SiH2(NMe2)2 adsorbed on fluorinated monoclinic HfO2(-111), with 18.3 F per nm², coverage 0.76 per nm², intact / r²SCAN+rVV10 (remark: the surface is metastable, as it has a lower form; a bond of the surface opens) / d<sub>min</sub>(N_ads-Hf_surf): 2.29 Å / largest Δd(Si-N) on adsorption: 0.156 Å / largest Δd(C-N) on adsorption: 0.054 Å / largest Δd(Si-H) on adsorption: -0.029 Å
polar orthorhombic (Pca21) HfO<sub>2</sub> with Ce on 6.25% of the cation sites, epitaxially strained to the (111) plane of the polar phase at 0% biaxial strain, in its own lowest-energy orientation, single Hf<sub>30</sub>Ce<sub>2</sub>O<sub>64</sub> SQS / r²SCAN (remark: not checked against measurements) / energy relative to the polar o-phase (Pca2_1) film: 0.0 meV per formula unit